DFT results

PBEsol run on EuHfS₃ (001) (Pnma, No. 62), 12.9 Å thin film (remark: doubtful: the gap is so narrow that the bands may be crossed or inverted) finished: calculated bandgap = 0.07 eV
r²SCAN+SOC run on Ga₃Al₂PSb₄ (112̄0) (R3m, No. 160), 8.5 Å thin film finished: calculated bandgap = 0.99 eV
HSE12 run on CsCaMnCl6 (C2) finished: calculated bandgap = 2.48 eV
HSE06 run on α-zirconium monosilicide (110) (Pnma, No. 62), 8.3 Å thin film finished: calculated bandgap = 0.00 eV; vs experiment: bulk ZrSi (B27, Pnma): band gap = 0 eV (metallic, no gap)
SCAN run on Ga₂SbS₄ (I4/m, No. 87) finished: calculated bandgap = 0.00 eV
HSE06 run on rubidium bisulfide (100) (Cmcm, No. 63), 12.2 Å thin film finished: calculated bandgap = 3.95 eV
HISS run on Nb₅Mn (110) (P4/mmm, No. 123), 9.0 Å thin film finished: calculated bandgap = 0.00 eV
HSE06 run on MnNiSn (110) (F4̄3m, No. 216), 10.2 Å thin film finished: calculated bandgap = 0.00 eV
r2SCAN run on PbSn₃Te₄ (Cmmm, No. 65) finished: calculated bandgap = 0.19 eV
TASK run on KAgC₂ (P4/mmm, No. 123) finished: calculated bandgap = 3.57 eV
EV93 run on Sr₂Pb₂SiGe (Pmn2₁, No. 31) finished: calculated bandgap = 0.00 eV
HSE06 run on Hf₂Ni₄ZnIn (101̄0) (P3̄m1, No. 164), 3.6 Å thin film finished: calculated bandgap = 0.00 eV